DFT results

Within rev-vdW-DF2, the band of the antisymmetric C-H stretch of CH2 bonded to C and N (the lower in wavenumber of 2 such; one mode per cell) at the reacting site after the step Hf(NEtMe)4 → Hf(NEtMe)3* + NEtMe* on p(2×2) asymmetric-dimer phase of bare Si(100) (1.2 nm² per periodic cell) (remark: the product may have lower forms) is found to have a harmonic wavenumber of 2866 cm-1.

B at an interstitial site in alpha-quartz SiO$_{2}$ (charge +3, C2 symmetry, local vibrational mode: the highest of 4, in a phonon gap) was studied in r2SCAN (remark: its lab check passed, but had no case like this), where its harmonic wavenumber equals 988 cm-1 and its harmonic wavenumber (¹⁰B in place of ¹¹B at the defect's B) equals 1002 cm-1.